Calculated properties

| Crystal | Space group | Case | Method | V/N [A^3/atom] |
|---|---|---|---|---|
| Ba2SnTiO6 | Fm-3m | -2% uniaxial strain along [110] | PBEsol | 13.2 |
| CuPt-ordered InGaP2 | R3m | - | PBE+D3(BJ) | 23.3 |
| Fe4Ni | R-3m | - | SevenNet-0 (machine-learned potential) | 11.1 |
| tetragonal ordered Ga0.875Al0.125Bi | P-4m2 | - | PBEsol | 31.8 |
| tetragonal ordered W0.5Mo0.5O3 | I4/mmm | - | LDA | 13.5 |
| ScB5N6 | R32 | - | PBE+D3(BJ) | 9.5 |
| Ru2Cl5Br | Amm2 | -1.5% biaxial strain in the (001) plane | rev-vdW-DF2 | 22.5 |
| monoclinic ordered PbS0.5Se0.5 | C2/m | - | LDA | 25.7 |